Simulation summary

* MnCo2Sn in Fm-3m: LDA density of states within about 0.2 eV of the Fermi level 0.344 states/eV per atom, mean Fermi velocity 5.025 10⁵ m/s, spin polarisation near the Fermi level 67.47 %, largest spin moment on one atom 2.993 μB; vs experimental value: ordered moment = 3.6 μB (L2_1, for Mn)